Computed values

RbLiMoO4 (Cc), interstitial O by r²SCAN with HSE06 band edges → ε(0/+) − E_v 1.14 eV, E_c − ε(0/+) 5.00 eV, ε(-/0) − E_v 3.79 eV, E_c − ε(-/0) 2.35 eV, ε(2-/-) − E_v 4.76 eV, E_c − ε(2-/-) 1.38 eV
MgSnP2 (I-42d), Mg on Sn's site by r²SCAN with HSE06 band edges (remark: further charges may be stable) → unpaired-spin count for q = -1 1, unpaired-spin count for q = -2 0.00
CaFeGaO4 (Cmcm), (010) facet, terminated by half a plane of O, with FeGa beneath by r²SCAN+U → displacement of surface oxygen atoms away from the middle of the slab -0.04 angstrom
Cs2Pt(NO3)5 (P3221) by r2SCAN → N–O nearest-neighbor distance 1.21 angstrom, Pt–O nearest-neighbor distance 2.00 angstrom, Cs–O nearest-neighbor distance 2.99 angstrom